Simulation summary

A Ga atom (bonded to 2 O at 1.81 to 1.85 Å, 1 N at 2.20 Å and 1 Si at 2.48 Å; 1.3 Å from the defect's centre; 1.4 Å into the amorphous SiO2 from the interface at the N face (000-1) of GaN) at an O vacancy (charge 0; 1.7 Å into the amorphous SiO2 from the interface at the N face (000-1) of GaN) in a stack of SiO2 on polar-face GaN was studied in r2SCAN ΔSCF on HSE06 geometries (remark: atoms' shifts narrowly missed their lab check; one small model of the interface), where its ΔBE (Ga 2p, same atom, with defect minus without) equals -0.04 eV.
Within LAK ΔSCF on r2SCAN geometries, a Ga atom (with a share of the trapped electrons; neighbours O at 1.86, 1.87 and 2.03 Å; nearest metal Ga at 2.60 Å; 2.44 Å from the defect) at interstitial H (charge -1; as a hydroxyl; nearest metals Ga at 2.4 Å, Ga at 2.4 Å, Ga at 2.5 Å, In at 2.6 Å and Ga at 2.8 Å) in a-In–Ga–Zn–O with cation ratio In:Ga:Zn = 1:4:1 (remark: not checked against measurements; a learned potential made the glass; metals trap two of the electrons, and in HSE06 such forms are almost never as stable as charge +1; includes a lasting rearrangement of the glass; without the cell's charged background, about 0.2 eV higher per unit of positive charge) is found to have a Ga 2p XPS binding energy shift vs. the mean over Ga atoms in the defect-free film of -0.51 eV.
A Ga atom (bonded to 3 N at 1.95 to 2.00 Å; 1.9 Å from the defect's centre; 6.1 Å into the GaN from the interface at the Ga face (0001) of GaN) at an N vacancy (charge 0; spin moment 1 μB; 6.2 Å into the GaN from the interface at the N face (000-1) of GaN) in a stack of fully strained Al0.25Ga0.75N epilayer on GaN(0001) was studied in HSE06 ΔSCF (remark: atoms' shifts narrowly missed their lab check; one small model of the interface; the alloy is an ordered stand-in; the mean of any spin-split line), where its ΔEB(Ga 2p) with respect to the mean EB inside the GaN without the defect equals -0.24 eV.
A Ga atom (neighbours O at 1.89, 1.95, 1.95 and 2.03 Å; H at 1.62 Å; nearest metal Ga at 2.76 Å; 1.62 Å from the defect) at an O vacancy holding two H (charge 0; as two H on metals; the missing O was bonded to 2 Ga and 2 Zn; nearest metals Ga at 2.2 Å, Ga at 2.4 Å, Zn at 2.5 Å, Zn at 2.6 Å and Ga at 3.6 Å) in amorphous Ga-Zn oxide (Ga:Zn = 2:1) was studied in r2SCAN ΔSCF (remark: not checked against measurements; a learned potential made the glass), where its Ga 2p XPS binding energy shift vs. the mean over Ga atoms in the defect-free film equals -0.66 eV.
Within HSE06 ΔSCF on r2SCAN geometries, a Ga atom (with a share of the trapped electrons; neighbours O at 1.88, 1.90 and 1.95 Å; nearest metal In at 2.70 Å; 4.09 Å from the defect) at interstitial H (charge -1; as a hydroxyl; nearest metals Ga at 2.3 Å, Ga at 2.5 Å, In at 2.6 Å, Ga at 2.6 Å and In at 2.9 Å) in amorphous indium-gallium oxide (1:1 In:Ga) (remark: not checked against measurements; a learned potential made the glass; metals trap two of the electrons, and in HSE06 such forms are almost never as stable as charge +1; includes a lasting rearrangement of the glass; without the cell's charged background, about 0.2 eV higher per unit of positive charge) is found to have a Ga 2p XPS binding energy shift vs. the mean over Ga atoms in the defect-free film of -0.19 eV.
Within r2SCAN ΔSCF, Sn on P's site in zinc-blende GaP in F-43m (charge -1, atom: Ga with 3 P at 2.36 Å and 1 Sn at 2.50 Å, 2.5 Å from the defect) (remark: such values missed their lab check, which had only other elements; one k-point can split like atoms by about 0.3 eV) is found to have a Ga 2p core-level shift relative to the perfect crystal of -0.81 eV, an initial-state term of ΔEB(Ga 2p) (defective minus perfect crystal) of -0.70 eV and a screening contribution to the Ga 2p binding-energy shift with respect to the pristine crystal of -0.11 eV.
The Ga-Ga pair (Ga_As–Ga_As) in ZB GaAs (charge -2, atom: Ga with 4 Ga at 2.37 to 2.50 Å, part of the defect) was studied in PBEsol ΔSCF on r2SCAN geometries (remark: such values missed their lab check, which had only other elements; one k-point can split like atoms by about 0.3 eV; less sure, as charge may have moved towards the hole), where its Ga 2p core-level shift relative to the perfect crystal equals -1.48 eV.
Within r2SCAN ΔSCF on HSE06 geometries, a Ga atom (bonded to 3 O at 1.81 to 2.21 Å and 1 N at 1.83 Å; bonded to the added N; 0.2 Å into the amorphous InGaZn4O7 from the interface) at an O vacancy with 2 N in place of 2 O beside it (charge +6; 1.3 Å into the amorphous InGaZn4O7 from the interface) in a stack of amorphous HfO2 on amorphous InGaZn4O7 (remark: atoms' shifts narrowly missed their lab check; one small model of the interface; includes a wider rearrangement of the stack; an unsure alignment; atoms move off their sites; the defect has rebonded away from its first site) is found to have a Ga 2p binding energy shift relative to the average inside the defect-free amorphous InGaZn4O7 of 0.62 eV.
A Ga atom (neighbours O at 1.84, 1.85 and 1.92 Å; H at 1.55 Å; nearest metal Ga at 2.99 Å; 1.55 Å from the defect) at an O vacancy holding one H (charge -1; as H on metal; the missing O was bonded to 1 In, 1 Ga and 1 Zn; nearest metals Ga at 1.7 Å, In at 2.2 Å, Zn at 2.4 Å, Zn at 3.1 Å and Zn at 3.2 Å) in a-In–Ga–Zn–O with cation ratio In:Ga:Zn = 1:1:2 was studied in LAK ΔSCF on r2SCAN geometries (remark: not checked against measurements; a learned potential made the glass; it may ionize in a larger cell; metals trap two of the electrons, and in HSE06 such forms are almost never as stable as charge +1; without the cell's charged background, about 0.2 eV higher per unit of positive charge), where its Ga 2p XPS binding energy shift vs. the mean over Ga atoms in the defect-free film equals -0.17 eV.
A Ga atom (neighbours O at 1.82, 1.82 and 1.91 Å; H at 1.56 Å; nearest metal In at 3.01 Å; 1.56 Å from the defect) at an O vacancy holding one H (charge +1; as H on metal; the missing O was bonded to 2 In, 1 Ga and 1 Zn; nearest metals Ga at 1.7 Å, In at 2.2 Å, In at 2.3 Å, Zn at 2.7 Å and Ga at 3.2 Å) in a-In–Ga–Zn–O with cation ratio In:Ga:Zn = 3:1:1 was studied in HSE06 ΔSCF on r2SCAN geometries (remark: not checked against measurements; a learned potential made the glass; includes a lasting rearrangement of the glass; without the cell's charged background, about 0.2 eV higher per unit of positive charge), where its Ga 2p XPS binding energy shift vs. the mean over Ga atoms in the defect-free film equals 0.26 eV.
A Ga atom (neighbours O at 1.85, 1.87, 1.93 and 2.02 Å; H at 1.72 Å; nearest metal Ga at 2.89 Å; 1.72 Å from the defect) at interstitial H (charge -1; as H on metal; nearest metals Ga at 1.7 Å, In at 1.9 Å, Ga at 3.0 Å, Ga at 3.3 Å and In at 3.3 Å) in amorphous indium-gallium oxide (1:2 In:Ga) was studied in LAK ΔSCF on r2SCAN geometries (remark: not checked against measurements; a learned potential made the glass; usually not the lowest form at this charge; without the cell's charged background, about 0.2 eV higher per unit of positive charge), where its Ga 2p XPS binding energy shift vs. the mean over Ga atoms in the defect-free film equals -0.06 eV.
Within PBEsol ΔSCF on HSE06 geometries, a Ga atom (bonded to 3 N at 1.96 to 2.09 Å and 1 Ga at 2.65 Å; 1.8 Å from the defect's centre; 6.2 Å into the GaN from the interface at the Ga face (0001) of GaN) at an N vacancy (charge -1; 6.0 Å into the GaN from the interface at the N face (000-1) of GaN) in a stack of Si3N4 on polar-face GaN (remark: atoms' shifts narrowly missed their lab check; one small model of the interface) is found to have a ΔEB(Ga 2p) with respect to the mean EB inside the GaN without the defect of -0.75 eV, a Ga 2p core-level shift in the initial-state approximation, relative to the average for atoms inside the GaN in the absence of the defect of -0.27 eV and a ΔEB(Ga 2p), final-state component, referred to the average line inside the GaN in the defect-free structure of -0.48 eV.
Within LAK ΔSCF on r2SCAN geometries, a Ga atom (with a share of the trapped electrons; neighbours O at 1.87, 1.89 and 1.94 Å; nearest metal Ga at 2.40 Å; 1.61 Å from the defect) at an O vacancy (charge 0; the missing O was bonded to 2 Ga and 1 Zn; nearest metals Ga at 1.6 Å, Ga at 1.7 Å, Zn at 2.6 Å, Ga at 3.0 Å and Ga at 3.3 Å) in amorphous Ga-Zn oxide (Ga:Zn = 5:1) (remark: not checked against measurements; a learned potential made the glass) is found to have a Ga 2p XPS binding energy shift vs. the mean over Ga atoms in the defect-free film of -0.26 eV.
The Li-Ga pair (Li_i–Ga_Ge) in Ge-I (at the measured lattice, charge 0, atom: Ga with 4 Ge at 2.39 to 2.48 Å and 1 Li at 2.49 Å, part of the defect) was studied in PBEsol ΔSCF on r2SCAN geometries (remark: such values missed their lab check, which had only other elements; one k-point can split like atoms by about 0.3 eV), where its Ga 2p core-level shift with respect to Ga_Ge in the -1 charge state equals 0.37 eV.
A Ga atom (with a share of the trapped electrons; neighbours O at 1.90, 1.98 and 2.07 Å; nearest metal Zn at 2.58 Å; 1.57 Å from the defect) at an O vacancy holding one H (charge -1; as H on metal; the missing O was bonded to 1 In, 1 Ga and 1 Zn; nearest metals Ga at 1.6 Å, Zn at 1.7 Å, In at 2.5 Å, Zn at 3.2 Å and Ga at 3.2 Å) in a-In–Ga–Zn–O with cation ratio In:Ga:Zn = 1:2:1 was studied in LAK ΔSCF on r2SCAN geometries (remark: not checked against measurements; a learned potential made the glass; metals trap two of the electrons, and in HSE06 such forms are almost never as stable as charge +1; without the cell's charged background, about 0.2 eV higher per unit of positive charge), where its Ga 2p XPS binding energy shift vs. the mean over Ga atoms in the defect-free film equals -0.51 eV.
The metal atom (of those within 4 Å) whose 1s level changes most at an O vacancy (charge +2) in amorphous Ga-Zn oxide (Ga:Zn = 1:5) was studied in LAK ΔSCF on r2SCAN geometries (remark: not checked against measurements; a learned potential made the glass; without the cell's charged background, about 0.2 eV higher per unit of positive charge; some sites include a lasting rearrangement of the glass), where its site-averaged Ga 2p CLS (4 Ga sites, site BE minus mean Ga BE in the defect-free film) equals 0.91 eV, its Ga 2p binding energy minus its mean value in the defect-free film (minimum over 4 Ga sites) equals 0.61 eV, its highest gallium 2p binding-energy shift among the 4 sites occupied by gallium, with that element's mean in the defect-free film taken as zero equals 1.19 eV, its site-averaged Zn 2p CLS (25 Zn sites, site BE minus mean Zn BE in the defect-free film) equals 0.91 eV, its Zn 2p binding energy minus its mean value in the defect-free film (minimum over 25 Zn sites) equals -0.13 eV and its highest zinc 2p binding-energy shift among the 25 sites occupied by zinc, with that element's mean in the defect-free film taken as zero equals 1.87 eV.
A Ga atom (bonded to 5 O at 1.91 to 2.01 Å; 3.7 Å from the defect's centre; 0.6 Å into the amorphous InGaZnO4 from the interface) at a Ga vacancy with added 2 H (charge -1; 2.3 Å into the amorphous InGaZnO4 from the interface) in a stack of amorphous Al2O3 on amorphous InGaZnO4 was studied in PBEsol ΔSCF on HSE06 geometries (remark: atoms' shifts narrowly missed their lab check; one small model of the interface; includes a wider rearrangement of the stack; an unsure alignment; the passivant doesn't stay bonded at the defect), where its ΔBE (Ga 2p, same atom, with defect minus without) equals -0.78 eV, its Ga 2p chemical shift due to initial-state effects, relative to the same atom in the defect-free system equals -0.84 eV and its final-state contribution to the Ga 2p core-level shift relative to the same atom without the defect equals 0.06 eV.
A Ga atom (bonded to 1 O at 1.82 Å and 2 As at 2.37 to 2.38 Å; 0.0 Å from the defect's centre; 0.9 Å into the GaAs from the interface) at a Ga dangling bond (backed by two As and one O) (charge +1; 0.9 Å into the GaAs from the interface) in a stack of Al2O3 on GaAs(001) with Ga termination was studied in HSE06 ΔSCF (remark: atoms' shifts narrowly missed their lab check; one small model of the interface), where its ΔBE (Ga 2p, same atom, with defect minus without) equals 1.19 eV.
Within HSE06 ΔSCF on r2SCAN geometries, a Ga atom (with a share of the trapped electrons; neighbours O at 1.93, 1.98 and 1.98 Å; nearest metal In at 2.66 Å; 1.83 Å from the defect) at an O vacancy (charge 0; the missing O was bonded to 1 In and 2 Ga; nearest metals In at 1.8 Å, Ga at 1.8 Å, Ga at 3.0 Å, Ga at 3.1 Å and Ga at 3.5 Å) in amorphous indium-gallium oxide (1:5 In:Ga) (remark: not checked against measurements; a learned potential made the glass) is found to have a Ga 2p XPS binding energy shift vs. the mean over Ga atoms in the defect-free film of -0.04 eV.
A Ga atom (with a share of the trapped electrons; neighbours O at 1.93, 1.93, 2.00 and 2.27 Å; nearest metal Ga at 2.56 Å; 1.59 Å from the defect) at an O vacancy (charge 0; the missing O was bonded to 1 In, 2 Ga and 1 Zn; nearest metals Ga at 1.6 Å, Ga at 1.6 Å, In at 2.2 Å, Zn at 2.4 Å and In at 3.7 Å) in a-In–Ga–Zn–O with cation ratio In:Ga:Zn = 2:1:1 was studied in LAK ΔSCF on r2SCAN geometries (remark: not checked against measurements; a learned potential made the glass), where its Ga 2p XPS binding energy shift vs. the mean over Ga atoms in the defect-free film equals 0.14 eV.
A Ga atom (bonded to 4 O at 1.86 to 1.89 Å; 2.9 Å from the defect's centre; 1.2 Å into the amorphous In3GaZn2O8 from the interface) at an O vacancy (charge +2; 1.1 Å into the amorphous In3GaZn2O8 from the interface) in a stack of amorphous In3GaZn2O8 capped with amorphous Al2O3 was studied in r2SCAN ΔSCF on HSE06 geometries (remark: atoms' shifts narrowly missed their lab check; one small model of the interface; includes a wider rearrangement of the stack), where its Ga 2p binding energy shift relative to the average inside the defect-free amorphous In3GaZn2O8 equals 0.95 eV.
Within r2SCAN ΔSCF, a Ga atom (neighbours O at 1.83, 1.86 and 1.96 Å; H at 1.56 Å; nearest metal Ga at 2.90 Å; 1.56 Å from the defect) at an O vacancy holding two H (charge +2; as one H on metal and a hydroxyl; the missing O was bonded to 2 Ga and 2 Zn; nearest metals Zn at 1.5 Å, Ga at 1.9 Å, Zn at 2.2 Å, Ga at 2.3 Å and Ga at 3.3 Å) in a-In–Ga–Zn–O with cation ratio In:Ga:Zn = 1:3:2 (remark: not checked against measurements; a learned potential made the glass; without the cell's charged background, about 0.2 eV higher per unit of positive charge) is found to have a Ga 2p XPS binding energy shift vs. the mean over Ga atoms in the defect-free film of 0.49 eV.
Within LAK ΔSCF on r2SCAN geometries, a Ga atom (neighbours O at 1.82, 1.85, 1.88 and 1.97 Å; nearest metal Ga at 2.82 Å; 2.32 Å from the defect) at an O vacancy (charge +2; the missing O was bonded to 4 Ga; nearest metals Ga at 2.1 Å, Ga at 2.1 Å, Ga at 2.3 Å, Ga at 2.4 Å and Ga at 3.1 Å) in a-Ga2O3 (remark: not checked against measurements; a learned potential made the glass; without the cell's charged background, about 0.2 eV higher per unit of positive charge) is found to have a Ga 2p XPS binding energy shift vs. the mean over Ga atoms in the defect-free film of 0.78 eV.
Within r2SCAN ΔSCF, a Ga atom (with a share of the trapped electrons; neighbours O at 1.81, 1.91 and 1.95 Å; nearest metal In at 2.57 Å; 3.46 Å from the defect) at interstitial H (charge -1; as a hydroxyl; nearest metals Ga at 2.3 Å, Zn at 2.5 Å, Zn at 2.8 Å, Ga at 2.9 Å and In at 2.9 Å) in a-In–Ga–Zn–O with cation ratio In:Ga:Zn = 2:3:1 (remark: not checked against measurements; a learned potential made the glass; it may ionize in a larger cell; metals trap two of the electrons, and in HSE06 such forms are almost never as stable as charge +1; without the cell's charged background, about 0.2 eV higher per unit of positive charge) is found to have a Ga 2p XPS binding energy shift vs. the mean over Ga atoms in the defect-free film of -0.96 eV.
Within r2SCAN ΔSCF, a Ga atom (neighbours O at 1.80, 1.82, 1.85 and 1.98 Å; nearest metal Ga at 2.72 Å; 2.71 Å from the defect) at an O vacancy (charge +2; the missing O was bonded to 2 Ga and 1 Zn; nearest metals Ga at 2.7 Å, Ga at 3.2 Å, Ga at 3.3 Å, Zn at 3.4 Å and Ga at 3.5 Å) in amorphous Ga-Zn oxide (Ga:Zn = 1:1) (remark: not checked against measurements; a learned potential made the glass; includes a lasting rearrangement of the glass; without the cell's charged background, about 0.2 eV higher per unit of positive charge) is found to have a Ga 2p XPS binding energy shift vs. the mean over Ga atoms in the defect-free film of 0.56 eV.
A Ga atom (bonded to 4 O at 1.83 to 1.90 Å; 3.0 Å from the defect's centre; 3.5 Å into the amorphous InGaZn4O7 from the interface) at an O vacancy (charge +2; 1.0 Å into the amorphous InGaZn4O7 from the interface) in a stack of amorphous Al2O3 on amorphous InGaZn4O7 was studied in r2SCAN ΔSCF on HSE06 geometries (remark: atoms' shifts narrowly missed their lab check; one small model of the interface; includes a wider rearrangement of the stack), where its Ga 2p binding energy shift relative to the average inside the defect-free amorphous InGaZn4O7 equals 0.29 eV.
Within r2SCAN ΔSCF, a Ga atom (with a share of the trapped electrons; neighbours O at 1.89, 1.89 and 1.94 Å; nearest metal In at 2.81 Å; 1.58 Å from the defect) at an O vacancy with one H 2.5 Å away (charge -1; as H on metal; the missing O was bonded to 3 In and 1 Ga; the metals nearest to the vacant site are Ga at 1.6 Å, In at 2.1 Å, In at 2.2 Å, In at 2.4 Å and In at 3.6 Å) in a-In–Ga–Zn–O with cation ratio In:Ga:Zn = 10:1:1 (remark: not checked against measurements; a learned potential made the glass; the structure isn't a minimum in HSE06; metals trap two of the electrons, and in HSE06 such forms are almost never as stable as charge +1; without the cell's charged background, about 0.2 eV higher per unit of positive charge) is found to have a Ga 2p XPS binding energy shift vs. the mean over Ga atoms in the defect-free film of -0.43 eV.
A Ga atom (neighbours O at 1.83, 1.88 and 1.94 Å; H at 1.56 Å; nearest metal Zn at 3.02 Å; 1.56 Å from the defect) at an O vacancy with one H 2.7 Å away (charge -1; as H on metal; the missing O was bonded to 1 Ga and 2 Zn; the metals nearest to the vacant site are Ga at 1.4 Å, Zn at 1.8 Å, Ga at 2.9 Å, Zn at 3.4 Å and Ga at 3.7 Å) in a-InGaZnO4 at a low density of 5.53 g/cm³ was studied in HSE06 ΔSCF on r2SCAN geometries (remark: not checked against measurements; a learned potential made the glass; metals trap two of the electrons, and in HSE06 such forms are almost never as stable as charge +1; without the cell's charged background, about 0.2 eV higher per unit of positive charge), where its Ga 2p XPS binding energy shift vs. the mean over Ga atoms in the defect-free film equals -0.15 eV.
A Ga atom (with a share of the trapped electrons; neighbours O at 1.85, 1.87 and 1.89 Å; nearest metal In at 2.79 Å; 1.69 Å from the defect) at an O vacancy (charge 0; the missing O was bonded to 2 In and 1 Ga; nearest metals In at 1.6 Å, Ga at 1.7 Å, In at 2.6 Å, In at 3.3 Å and In at 3.6 Å) in amorphous indium-gallium oxide (2:1 In:Ga) was studied in r2SCAN ΔSCF (remark: not checked against measurements; a learned potential made the glass), where its Ga 2p XPS binding energy shift vs. the mean over Ga atoms in the defect-free film equals -0.60 eV.
Within HSE06 ΔSCF on r2SCAN geometries, a Ga atom (neighbours O at 1.84, 1.84 and 1.85 Å; H at 1.63 Å; nearest metal In at 3.04 Å; 1.63 Å from the defect) at an O vacancy holding one H (charge +1; as H on metal; the missing O was bonded to 1 In, 2 Ga and 1 Zn; nearest metals Ga at 1.9 Å, In at 2.4 Å, Zn at 2.5 Å, Ga at 2.6 Å and Ga at 3.5 Å) in a-In–Ga–Zn–O with cation ratio In:Ga:Zn = 3:2:1 (remark: not checked against measurements; a learned potential made the glass; without the cell's charged background, about 0.2 eV higher per unit of positive charge) is found to have a Ga 2p XPS binding energy shift vs. the mean over Ga atoms in the defect-free film of 0.36 eV.
A random atom in a-In–Ga–Zn–O with cation ratio In:Ga:Zn = 5:1:6 (defect-free) was studied in HSE06 ΔSCF on r2SCAN geometries (remark: not checked against measurements; a learned potential made the glass), where its average Ga 2p binding energy shift of 14 sites with respect to the Ga average in the defect-free film equals -0.02 eV, its minimum ΔEB(Ga 2p) over 14 sites, referenced to the mean for Ga in the defect-free film equals -0.39 eV, its ΔBE(Ga 2p) relative to the Ga mean in the defect-free film (max of 14 sites) equals 0.44 eV, its intersite spread in the chemical shift of the Ga 2p photoelectron binding energy (1σ, 14 sites) equals 0.21 eV, its average Ga 2p chemical shift for gallium bonded to 4 O (9 sites, relative to the mean gallium binding energy in the defect-free film) equals 0.02 eV and its average Ga 2p chemical shift for gallium bonded to 5 O (5 sites, relative to the mean gallium binding energy in the defect-free film) equals -0.09 eV.
A Ga atom (bonded to 4 O at 1.83 to 1.90 Å; 2.4 Å from the defect's centre; 6.0 Å into the amorphous InGaZnO4 from the other interface) at an O vacancy with added H (charge +3; 6.3 Å into the amorphous InGaZnO4 from the interface) in a stack of amorphous SiO2 on amorphous InGaZnO4 was studied in r2SCAN ΔSCF on HSE06 geometries (remark: atoms' shifts narrowly missed their lab check; one small model of the interface; includes a wider rearrangement of the stack; an unsure alignment; atoms move off their sites; the passivant doesn't stay bonded at the defect), where its Ga 2p binding energy shift relative to the average inside the defect-free amorphous InGaZnO4 equals 0.62 eV.